Computed values

Within r2SCAN+rVV10, the reaction Mo(PhEt)* + H2 → MoH(PhEt·H)* on AlN(0001), with NH2 on three in four of the top Al atoms and NH3 on the rest, carrying the product of Mo(PhEt)2 → Mo(PhEt)* + PhEt (simulation cell cross-section 1.00 nm²) (remark: not checked against measurements; its electronic state is in doubt; the path runs on past a lower product; the polar slab has an unscreened field; the precursor's own reaction is doubtful; the reference surface relaxed to a lower form) is found to have an adsorbed-product state energy with respect to the isolated reactants of 0.62 eV.
Within r2SCAN+rVV10, the reaction Ge-H* + MoCl5 → Ge-MoCl4* + HCl on Si0.5Ge0.5(100)-(2×1), with one H on each dimer atom (1.22 nm² cell) (remark: not checked against measurements; one random arrangement of the alloy) is found to have an adsorbed-product state energy with respect to the isolated reactants of -0.68 eV, a net reaction energy with reactants and products at infinite separation of -0.52 eV and a byproduct desorption energy, E_des of 0.16 eV.